1. Bi2FeNi (space group Cmmm), uniaxial strain ∥ [100]: +1.2%: PBEsol largest Ni–ligand distance in the first coordination shell 2.789 angstrom, mean lateral strain ε_lat -0.427 %